Calculated properties

MAX-phase V2GaC, Ir_Ga, 1 out of 8 | r2SCAN+SOC | density of states within about 0.4 eV of the Fermi level 0.550 states/eV per atom